DFT results

[DFT (PBEsol)] In5Ga2P3As4 (space group R3m): V/N = 25.4 A^3/atom